Calculated properties

Crystal	Symmetry	Method	Result
K4GeSe4	P-43n	r2SCAN+rVV10	formation energy from the elements -1.19 eV per atom
tetragonal Ga4GeSb2Se	I-42m, tetragonal	derived from HSE06, and from the study of doping limits (r2SCAN+rVV10, against HSE06's band edges)	energy difference between the n-type and p-type doping limits 0.23 eV